ZnTe (P6422) by HSE12 -> calculated widest gap near the Fermi level 1.765 eV, calculated gap between filled and empty levels 1.765 eV [experiment: ZnTe (cubic, F-43m): band gap 2.28 eV (300 K, direct)]